DFT results

* RhPt (Pmmn): r²SCAN crystal density 17.05 g/cc, average nearest-neighbor distance ⟨dNN⟩ 2.683 Å, lattice parameter a 2.739 Å, unit cell dimension b 3.863 Å, c-axis length 5.485 Å, minimum nearest-neighbour distance for Rh 2.683 Å
* Ag1 S1 Se2 Sr1 Y1 (#63): r²SCAN crystal density 5.330 g/cc, average nearest-neighbor distance ⟨dNN⟩ 2.691 Å, lattice parameter a 4.160 Å, unit cell dimension b 13.65 Å, c-axis length 10.41 Å, mean distance d_avg of the 11 nearest atoms from the Sr site 3.399 Å
* O1 V2 (#164): r²SCAN crystal density 6.249 g/cc, average nearest-neighbor distance ⟨dNN⟩ 2.077 Å, lattice parameter a 2.678 Å, c-axis length 5.043 Å, mean distance d_avg of the 3 nearest atoms from the V site 2.077 Å
* Ba3Sr3Se2Te4 (C2): r²SCAN crystal density 4.814 g/cc, average nearest-neighbor distance ⟨dNN⟩ 3.282 Å, lattice parameter a 8.303 Å, unit cell dimension b 14.34 Å, c-axis length 8.300 Å, β angle of the conventional unit cell 110.3 degrees
* CdTa2O6 (C2/m): r²SCAN crystal density 7.889 g/cc, average nearest-neighbor distance ⟨dNN⟩ 1.912 Å, lattice parameter a 9.972 Å, unit cell dimension b 3.792 Å, c-axis length 7.053 Å, β angle of the conventional unit cell 115.8 degrees
* Mg3HgO4 (Pmm2): r²SCAN crystal density 5.544 g/cc, average nearest-neighbor distance ⟨dNN⟩ 2.033 Å, lattice parameter a 3.561 Å, unit cell dimension b 4.418 Å, c-axis length 6.425 Å, mean distance d_avg of the 5 nearest atoms from the Hg site 2.250 Å
* Ga1 Ge1 La2 Zn2 (#187): r²SCAN crystal density 6.466 g/cc, average nearest-neighbor distance ⟨dNN⟩ 2.756 Å, lattice parameter a 4.294 Å, c-axis length 8.862 Å, mean distance d_avg of the 3 nearest atoms from the Zn site 2.479 Å
* K1 Na1 Se1 (#129): r²SCAN crystal density 2.707 g/cc, average nearest-neighbor distance ⟨dNN⟩ 3.042 Å, lattice parameter a 4.737 Å, c-axis length 7.714 Å, mean distance d_avg of the 9 nearest atoms from the K site 3.526 Å
* Br1 F2 K1 (#194): r²SCAN crystal density 2.731 g/cc, average nearest-neighbor distance ⟨dNN⟩ 2.155 Å, lattice parameter a 4.321 Å, c-axis length 11.81 Å, F-site bond distance averaged over the first neighbor shell 1.980 Å
* K1 Nb3 O9 Rb2 (#156): r²SCAN crystal density 5.199 g/cc, average nearest-neighbor distance ⟨dNN⟩ 2.068 Å, lattice parameter a 5.746 Å, c-axis length 7.069 Å, average bond length from K to its 12 closest atoms 2.872 Å, average bond length from Rb to its 12 closest atoms 2.883 Å
* ordered AlP0.8As0.2 (#160): r²SCAN crystal density 2.639 g/cc, average nearest-neighbor distance ⟨dNN⟩ 2.378 Å, lattice parameter a 3.902 Å, c-axis length 47.79 Å, mean distance d_avg of the 4 nearest atoms from the Al site 2.390 Å
* Au1 C4 N4 Rb3 (#161): r²SCAN crystal density 3.468 g/cc, average nearest-neighbor distance ⟨dNN⟩ 1.695 Å, lattice parameter a 10.08 Å, c-axis length 18.19 Å, mean distance d_avg of the 8 nearest atoms from the Rb site 3.181 Å
* Al1 C1 Ta3 (#63): r²SCAN crystal density 13.09 g/cc, average nearest-neighbor distance ⟨dNN⟩ 2.287 Å, lattice parameter a 3.176 Å, unit cell dimension b 10.95 Å, c-axis length 8.491 Å, mean distance d_avg of the 8 nearest atoms from the Al site 2.727 Å
* La1 Si1 Zn1 (#119): r²SCAN crystal density 5.747 g/cc, average nearest-neighbor distance ⟨dNN⟩ 2.696 Å, lattice parameter a 4.292 Å, c-axis length 14.58 Å, mean distance d_avg of the 3 nearest atoms from the Zn site 2.467 Å
* As1 W1 (#129): r²SCAN crystal density 13.67 g/cc, average nearest-neighbor distance ⟨dNN⟩ 2.562 Å, lattice parameter a 3.271 Å, c-axis length 5.874 Å, mean distance d_avg of the 14 nearest atoms from the As site 2.922 Å
* Al1 Te1 (#216): r2SCAN+D3(BJ) crystal density 3.809 g/cc, average nearest-neighbor distance ⟨dNN⟩ 2.797 Å, lattice parameter a 6.460 Å, minimum nearest-neighbour distance for Al 2.797 Å